## hydroxylated (0001) surface of wurtzite ZnO with 5.6 bridging OH groups per nm², surface Zn atom (bonded to 3 O, and to O of the adsorbate; 1.1 Å below the adsorbate-free surface's top heavy atom; one of 2 alike) beside the adsorbed product of the step OH* + AcOH → OAc* + H2O, coverage 0.92 per nm²
r2SCAN+rVV10 results
remark: the slab has an unscreened polarization field; the product may have lower forms
shortest bond length Zn-O: 2.00 Å
longest bond length Zn-O: 2.04 Å
bond length Zn-O (to the adsorbate): 2.05 Å